Computed values

## Pd2Be (I4/mmm), (001) top surface, current in that plane and perpendicular to [100], single crystal with fully diffuse surfaces
r2SCAN + a Boltzmann size-effect model results
remark: not checked against measurements; its bulk resistivity comes from a calculation that missed its lab check
ρ<sub>film</sub> (5 nm, 295 K): 8.37 μΩ·cm
ρ<sub>film</sub> (10 nm, 295 K): 5.85 μΩ·cm
ρ<sub>film</sub> (20 nm, 295 K): 4.41 μΩ·cm

## SrAg<sub>2</sub>Ge<sub>2</sub> (#139), averaged over orientations, single crystal with fully diffuse surfaces
PBEsol + a Boltzmann size-effect model results
remark: not checked against measurements; its bulk resistivity comes from a calculation that missed its lab check
ρ<sub>film</sub> (5 nm, 295 K): 27.3 μΩ·cm
ρ<sub>film</sub> (10 nm, 295 K): 20.2 μΩ·cm
ρ<sub>film</sub> (20 nm, 295 K): 16.3 μΩ·cm
ρ<sub>film</sub> (50 nm, 295 K): 14.0 μΩ·cm

## o-ScRuSi, (010) top surface, current in that plane and perpendicular to [100], single crystal with fully diffuse surfaces
r2SCAN + a Boltzmann size-effect model results
remark: not checked against measurements; its bulk resistivity comes from a calculation that missed its lab check
ρ<sub>film</sub> (5 nm, 295 K): 81.9 μΩ·cm
ρ<sub>film</sub> (10 nm, 295 K): 75.0 μΩ·cm
ρ<sub>film</sub> (20 nm, 295 K): 71.7 μΩ·cm

## D019 MoRh3 (P63/mmc), averaged over orientations, single crystal with fully diffuse surfaces
RPBE + a Boltzmann size-effect model results
remark: not checked against measurements; its bulk resistivity comes from a calculation that missed its lab check
ρ<sub>film</sub> (5 nm, 295 K): 31.7 μΩ·cm
ρ<sub>film</sub> (10 nm, 295 K): 26.5 μΩ·cm
ρ<sub>film</sub> (20 nm, 295 K): 23.7 μΩ·cm
ρ<sub>film</sub> (50 nm, 295 K): 22.1 μΩ·cm

## C49 TiSi<sub>2</sub>, (010) top surface, current along [100], single crystal with fully diffuse surfaces
r2SCAN + a Boltzmann size-effect model results
remark: not checked against measurements; its bulk resistivity comes from a calculation that missed its lab check
ρ<sub>film</sub> (5 nm, 295 K): 22.3 μΩ·cm
ρ<sub>film</sub> (10 nm, 295 K): 18.4 μΩ·cm
ρ<sub>film</sub> (20 nm, 295 K): 16.1 μΩ·cm

## L12 TaIr3 (Pm-3m), averaged over orientations, single crystal with fully diffuse surfaces
r2SCAN + a Boltzmann size-effect model results
remark: not checked against measurements; its bulk resistivity comes from a calculation that missed its lab check
ρ<sub>film</sub> (5 nm, 295 K): 20.5 μΩ·cm
ρ<sub>film</sub> (10 nm, 295 K): 14.6 μΩ·cm
ρ<sub>film</sub> (20 nm, 295 K): 11.3 μΩ·cm
ρ<sub>film</sub> (50 nm, 295 K): 9.14 μΩ·cm

## ZrIr (Cmcm), (011) top surface, current in that plane and perpendicular to [100], single crystal with fully diffuse surfaces
r2SCAN + a Boltzmann size-effect model results
remark: not checked against measurements; its bulk resistivity comes from a calculation that missed its lab check
ρ<sub>film</sub> (5 nm, 295 K): 92.9 μΩ·cm
ρ<sub>film</sub> (10 nm, 295 K): 68.6 μΩ·cm
ρ<sub>film</sub> (20 nm, 295 K): 54.9 μΩ·cm

## Ru2Si (Pnma), averaged over orientations, single crystal with fully diffuse surfaces
RPBE + a Boltzmann size-effect model results
remark: not checked against measurements; its bulk resistivity comes from a calculation that missed its lab check
ρ<sub>film</sub> (5 nm, 295 K): 60.5 μΩ·cm
ρ<sub>film</sub> (10 nm, 295 K): 53.3 μΩ·cm
ρ<sub>film</sub> (20 nm, 295 K): 49.8 μΩ·cm
ρ<sub>film</sub> (50 nm, 295 K): 47.8 μΩ·cm

## L12 Mg<sub>3</sub>In, (001) top surface, current in that plane and perpendicular to [100], single crystal with fully diffuse surfaces
r2SCAN + a Boltzmann size-effect model results
remark: not checked against measurements; its bulk resistivity comes from a calculation that missed its lab check
ρ<sub>film</sub> (5 nm, 295 K): 13.9 μΩ·cm
ρ<sub>film</sub> (10 nm, 295 K): 10.3 μΩ·cm
ρ<sub>film</sub> (20 nm, 295 K): 8.24 μΩ·cm

## hexagonal NbB<sub>2</sub>, averaged over orientations, single crystal with fully diffuse surfaces
r2SCAN + SOC + a Boltzmann size-effect model results
remark: not checked against measurements; its bulk resistivity comes from a calculation that missed its lab check
ρ<sub>film</sub> (5 nm, 295 K): 15.8 μΩ·cm
ρ<sub>film</sub> (10 nm, 295 K): 12.8 μΩ·cm
ρ<sub>film</sub> (20 nm, 295 K): 11.3 μΩ·cm
ρ<sub>film</sub> (50 nm, 295 K): 10.4 μΩ·cm

## MnP-type PdSi (#62), (111) top surface, current along [1-10], single crystal with fully diffuse surfaces
r2SCAN + a Boltzmann size-effect model results
remark: not checked against measurements; its bulk resistivity comes from a calculation that missed its lab check
ρ<sub>film</sub> (5 nm, 295 K): 26.0 μΩ·cm
ρ<sub>film</sub> (10 nm, 295 K): 19.5 μΩ·cm
ρ<sub>film</sub> (20 nm, 295 K): 16.2 μΩ·cm

## Au, (111) top surface, current along [10-1], single crystal with fully diffuse surfaces
r2SCAN + a Boltzmann size-effect model results
ρ<sub>film</sub> (5 nm, 295 K): 8.15 μΩ·cm
ρ<sub>film</sub> (10 nm, 295 K): 5.76 μΩ·cm
ρ<sub>film</sub> (20 nm, 295 K): 4.42 μΩ·cm

## LuPdIn (#189), (10-10) top surface, current in that plane and perpendicular to [0001], single crystal with fully diffuse surfaces
r2SCAN + a Boltzmann size-effect model results
remark: not checked against measurements; its bulk resistivity comes from a calculation that missed its lab check; the phonons aren't converged
ρ<sub>film</sub> (5 nm, 295 K): 80.4 μΩ·cm
ρ<sub>film</sub> (10 nm, 295 K): 68.8 μΩ·cm
ρ<sub>film</sub> (20 nm, 295 K): 62.3 μΩ·cm

## Ni<sub>2</sub>Si (#62), (101) top surface, current in that plane and perpendicular to [010], single crystal with fully diffuse surfaces
r2SCAN + a Boltzmann size-effect model results
remark: not checked against measurements; its bulk resistivity comes from a calculation that missed its lab check
ρ<sub>film</sub> (5 nm, 295 K): 32.8 μΩ·cm
ρ<sub>film</sub> (10 nm, 295 K): 25.9 μΩ·cm
ρ<sub>film</sub> (20 nm, 295 K): 22.4 μΩ·cm

## D022-TiGa<sub>3</sub>, averaged over orientations, single crystal with fully diffuse surfaces
RPBE + a Boltzmann size-effect model results
remark: not checked against measurements; its bulk resistivity comes from a calculation that missed its lab check
ρ<sub>film</sub> (5 nm, 295 K): 27.7 μΩ·cm
ρ<sub>film</sub> (10 nm, 295 K): 20.9 μΩ·cm
ρ<sub>film</sub> (20 nm, 295 K): 17.2 μΩ·cm
ρ<sub>film</sub> (50 nm, 295 K): 15.1 μΩ·cm

## cubic Laves phase CuBe<sub>2</sub>, averaged over orientations, single crystal with fully diffuse surfaces
r2SCAN + a Boltzmann size-effect model results
remark: not checked against measurements; its bulk resistivity comes from a calculation that missed its lab check
ρ<sub>film</sub> (5 nm, 295 K): 15.8 μΩ·cm
ρ<sub>film</sub> (10 nm, 295 K): 10.7 μΩ·cm
ρ<sub>film</sub> (20 nm, 295 K): 7.87 μΩ·cm
ρ<sub>film</sub> (50 nm, 295 K): 5.94 μΩ·cm

## YNi<sub>2</sub>Ge<sub>2</sub> (#139), (001) top surface, current along [100], single crystal with fully diffuse surfaces
r2SCAN + a Boltzmann size-effect model results
remark: not checked against measurements; its bulk resistivity comes from a calculation that missed its lab check
ρ<sub>film</sub> (5 nm, 295 K): 43.5 μΩ·cm
ρ<sub>film</sub> (10 nm, 295 K): 36.8 μΩ·cm
ρ<sub>film</sub> (20 nm, 295 K): 32.9 μΩ·cm

## LaPt (#63), averaged over orientations, single crystal with fully diffuse surfaces
RPBE + a Boltzmann size-effect model results
remark: not checked against measurements; its bulk resistivity comes from a calculation that missed its lab check
ρ<sub>film</sub> (5 nm, 295 K): 30.6 μΩ·cm
ρ<sub>film</sub> (10 nm, 295 K): 24.1 μΩ·cm
ρ<sub>film</sub> (20 nm, 295 K): 20.8 μΩ·cm
ρ<sub>film</sub> (50 nm, 295 K): 19.0 μΩ·cm

## HfCo<sub>2</sub>Si<sub>2</sub> (#139), (100) top surface, current along [010], single crystal with fully diffuse surfaces
r2SCAN + a Boltzmann size-effect model results
remark: not checked against measurements; its bulk resistivity comes from a calculation that missed its lab check
ρ<sub>film</sub> (5 nm, 295 K): 33.0 μΩ·cm
ρ<sub>film</sub> (10 nm, 295 K): 25.5 μΩ·cm
ρ<sub>film</sub> (20 nm, 295 K): 21.4 μΩ·cm

## AlB2-type VB2 (P6/mmm), (10-11) top surface, current in that plane and perpendicular to [-12-10], single crystal with fully diffuse surfaces
r2SCAN + a Boltzmann size-effect model results
remark: not checked against measurements; its bulk resistivity comes from a calculation that missed its lab check
ρ<sub>film</sub> (5 nm, 295 K): 12.9 μΩ·cm
ρ<sub>film</sub> (10 nm, 295 K): 10.2 μΩ·cm
ρ<sub>film</sub> (20 nm, 295 K): 8.79 μΩ·cm

## rock salt ZrN (#225), averaged over orientations, single crystal with fully diffuse surfaces
r2SCAN + a Boltzmann size-effect model results
remark: not checked against measurements; its bulk resistivity comes from a calculation that missed its lab check; the phonons aren't converged
ρ<sub>film</sub> (5 nm, 295 K): 20.6 μΩ·cm
ρ<sub>film</sub> (10 nm, 295 K): 17.3 μΩ·cm
ρ<sub>film</sub> (20 nm, 295 K): 15.6 μΩ·cm
ρ<sub>film</sub> (50 nm, 295 K): 14.7 μΩ·cm

## HfNi2Si2 (I4/mmm), (100) top surface, current in that plane and perpendicular to [010], single crystal with fully diffuse surfaces
r2SCAN + a Boltzmann size-effect model results
remark: not checked against measurements; its bulk resistivity comes from a calculation that missed its lab check
ρ<sub>film</sub> (5 nm, 295 K): 13.6 μΩ·cm
ρ<sub>film</sub> (10 nm, 295 K): 11.1 μΩ·cm
ρ<sub>film</sub> (20 nm, 295 K): 9.69 μΩ·cm

## beta1-NiZn (P4/mmm), (100) top surface, current in that plane and perpendicular to [010], single crystal with fully diffuse surfaces
r2SCAN + a Boltzmann size-effect model results
remark: not checked against measurements; its bulk resistivity comes from a calculation that missed its lab check
ρ<sub>film</sub> (5 nm, 295 K): 9.51 μΩ·cm
ρ<sub>film</sub> (10 nm, 295 K): 6.18 μΩ·cm
ρ<sub>film</sub> (20 nm, 295 K): 4.35 μΩ·cm

## CsCl-type LiAg (#221), averaged over orientations, single crystal with fully diffuse surfaces
PBEsol + a Boltzmann size-effect model results
remark: not checked against measurements; its bulk resistivity comes from a calculation that missed its lab check
ρ<sub>film</sub> (5 nm, 295 K): 16.6 μΩ·cm
ρ<sub>film</sub> (10 nm, 295 K): 12.1 μΩ·cm
ρ<sub>film</sub> (20 nm, 295 K): 9.58 μΩ·cm
ρ<sub>film</sub> (50 nm, 295 K): 8.04 μΩ·cm